When Rh(EtCp)(cod) adsorbed on Rh(211) precovered with 7.9 NH per nm² (1.78 nm² cell, cod: 1,5-cyclooctadiene) is calculated with RPBE//rev-vdW-DF2 (remark: the same calculation in rev-vdW-DF2 missed its lab check on clean surfaces; an adsorbate's ring lies on the surface, and has nearly left its metal; an adsorbed state may be short-lived; it binds differently on the clean surface), the adsorption energy penalty vs. the clean surface (positive = weaker binding) is 0.30 eV. When CH₃CH₂OH on Mo(110) with 4.5 preadsorbed N(CH₃)₂ per nm² (surface cell area 1.12 nm²) is calculated with optB88-vdW//rev-vdW-DF2 (remark: the same calculation in rev-vdW-DF2 missed its lab check on clean surfaces; the layer rearranges into a higher form than its reference, and a lower one may exist; it binds differently on the clean surface), the adsorption energy penalty vs. the clean surface (positive = weaker binding) is 0.50 eV. When Ru(dmbd)(CO)3 adsorbed on Ru(10-15) precovered with 5.9 CO per nm² (1.69 nm² cell, dmbd: 2,3-dimethylbutadiene) is calculated with optB88-vdW//rev-vdW-DF2 (remark: the same calculation in rev-vdW-DF2 missed its lab check on clean surfaces; it may split as it lands), the adsorption energy penalty vs. the clean surface (positive = weaker binding) is 0.41 eV. We ran rev-vdW-DF2 on Si3H8 adsorbed on Si-terminated TaSi2(10-12) precovered with 3.9 N(CH3)2 per nm² (1.53 nm² cell) (remark: this method missed its lab check on clean surfaces; an adsorbed state may be short-lived; it may split as it lands; it binds differently on the clean surface) and found that its adsorption energy penalty vs. the clean surface (positive = weaker binding) is 0.71 eV. We ran RPBE//rev-vdW-DF2 on SiH3N(CH3)2 adsorbed on Ni/Si-terminated NiSi(111) precovered with 1.9 Me-amd per nm² (1.54 nm² cell, Me-amd: N,N'-dimethylacetamidinate) (remark: the same calculation in rev-vdW-DF2 missed its lab check on clean surfaces; the layer rearranges into a higher form than its reference, and a lower one may exist; an adsorbed state may be short-lived; it may split as it lands; the search may have missed a lower arrangement of the layer; the clean surface's cell may differ in width; it binds differently on the clean surface) and found that its adsorption energy penalty vs. the clean surface (positive = weaker binding) is 0.52 eV. When Ti(N(CH3)2)3Cp adsorbed on Si-terminated C54-TiSi2(111) precovered with 13.2 H per nm² (surface cell area 1.82 nm²) is calculated with r2SCAN+rVV10//rev-vdW-DF2 (remark: the same calculation in rev-vdW-DF2 missed its lab check on clean surfaces; the search may have missed a lower arrangement of the layer; may include a further rebuilding of the surface; it binds differently on the clean surface), the adsorption energy penalty vs. the clean surface (positive = weaker binding) is 0.62 eV. When IrCp(CO)2 adsorbed on Ir(211) precovered with 7.7 O per nm² (surface cell area 1.82 nm²) is calculated with rev-vdW-DF2 (remark: this method missed its lab check on clean surfaces; an adsorbed state may be short-lived; an adsorbate's ring lies on the surface, and has nearly left its metal; a pose with a barely broken bond is lower; it may split as it lands), the adsorption energy penalty vs. the clean surface (positive = weaker binding) is 2.77 eV. We ran optB88-vdW//rev-vdW-DF2 on SiH₂I(ads) on NbSi₂(10-12) (Si-term., 3.9 N(CH₃)₂/nm² preadsorbed) (surface cell area 1.53 nm²) (remark: the same calculation in rev-vdW-DF2 missed its lab check on clean surfaces; the layer rearranges into a higher form than its reference, and a lower one may exist; a bond is so stretched that an adsorbate may be little more than its pieces) and found that its adsorption energy penalty vs. the clean surface (positive = weaker binding) is 0.62 eV. When AlCl₃ adsorbed on (110)-oriented, Al/Rh-terminated RhAl after prior adsorption of 11.9 F atoms per nm² (surface cell area 1.01 nm²) is calculated with r2SCAN+rVV10//rev-vdW-DF2 (remark: the same calculation in rev-vdW-DF2 missed its lab check on clean surfaces; the surface itself rearranges; the layer rearranges into a lower form than its reference; an adsorbed state may be short-lived; it may split as it lands; may include a further rebuilding of the surface; it binds differently on the clean surface), the adsorption energy penalty vs. the clean surface (positive = weaker binding) is 0.13 eV. We ran optB88-vdW//rev-vdW-DF2 on Ni(EtCp)2 adsorbed on Al/Ni-terminated NiAl(110) precovered with 21.9 Ni per nm² (surface cell area 1.64 nm²) (remark: the same calculation in rev-vdW-DF2 missed its lab check on clean surfaces; the program warned about an electronic state; it binds differently on the clean surface) and found that its adsorption energy penalty vs. the clean surface (positive = weaker binding) is -1.28 eV. When SiH3CH3 adsorbed on Co/Si-terminated CoSi(100) precovered with 4.3 PF3 per nm² (1.17 nm² cell) is calculated with rev-vdW-DF2 (remark: this method missed its lab check on clean surfaces; it may split as it lands), the adsorption energy penalty vs. the clean surface (positive = weaker binding) is 0.10 eV. When SiH₃SiH₂ adsorbate on the Si-terminated (011) surface of IrSi (axis setting b < a < c) precovered with 5.1 F atoms per nm² (surface cell area 1.57 nm²) is calculated with rev-vdW-DF2 (remark: this method missed its lab check on clean surfaces; a bond is so stretched that an adsorbate may be little more than its pieces; an adsorbate has partly split), the adsorption energy penalty vs. the clean surface (positive = weaker binding) is 0.10 eV. We ran RPBE//rev-vdW-DF2 on TiF4 adsorbed on Al-terminated Al3Ti(110) precovered with 15.0 F per nm² (1.4 nm² cell) (remark: the same calculation in rev-vdW-DF2 missed its lab check on clean surfaces; the surface itself rearranges; an adsorbed state may be short-lived; the layer has a lower arrangement that the search missed; may include a further rebuilding of the surface; it binds differently on the clean surface) and found that its adsorption energy penalty vs. the clean surface (positive = weaker binding) is 1.42 eV. When SiHI₂(ads) on Si-terminated t-WSi₂(112) (I precoverage = 5.6 nm⁻²) (surface cell area 1.24 nm²) is calculated with optB88-vdW//rev-vdW-DF2 (remark: the same calculation in rev-vdW-DF2 missed its lab check on clean surfaces; the surface itself rearranges; the layer rearranges into a higher form than its reference, and a lower one may exist; an adsorbed state may be short-lived; the layer has a lower arrangement that the search missed; may include a further rebuilding of the surface), the adsorption energy penalty vs. the clean surface (positive = weaker binding) is 1.44 eV. When Al(C₂H₅)₃(ads) on Al₃Ta(110) (Al-term., 2.9 N(CH₃)₂/nm² preadsorbed) (surface cell area 1.4 nm²) is calculated with optB88-vdW//rev-vdW-DF2 (remark: the same calculation in rev-vdW-DF2 missed its lab check on clean surfaces; it may split as it lands; an adsorbed state may be short-lived; it binds differently on the clean surface), the adsorption energy penalty vs. the clean surface (positive = weaker binding) is 0.54 eV. We ran optB88-vdW//rev-vdW-DF2 on Pt(CH3)3Cp adsorbed on Si-terminated PtSi(011) (axes b < a < c) precovered with 5.7 I per nm² (surface cell area 1.58 nm²) (remark: the same calculation in rev-vdW-DF2 missed its lab check on clean surfaces; it binds differently on the clean surface) and found that its adsorption energy penalty vs. the clean surface (positive = weaker binding) is 0.32 eV.